{"compound": "clean Rh(111)", "system": "Br atom (bonded to Si) of intact adsorbed SiBr4, surface coverage 1.01 nm⁻²", "method": "r²SCAN ΔSCF on r²SCAN+rVV10 geometries", "remark": "not checked against measurements; at best metastable, as a reacted form is lower", "initial-state part of the Br 3d5/2 shift (relative to Br bonded to Si in gaseous SiBr4, after adding the adsorbate-free surface's work function) [eV]": 1.24}
{"compound": "α-cristobalite SiO2(101) with 4.9 single silanols per nm²", "system": "Br atom (in a molecule with no bond to the surface; bonded to 3 F) of intact adsorbed BrF3, coverage 0.61 per nm²", "method": "r²SCAN ΔSCF on r²SCAN+rVV10 geometries", "remark": "not checked against measurements", "initial-state part of the Br 3d5/2 shift (relative to Br bonded to 3 F in gaseous BrF3) [eV]": -0.10}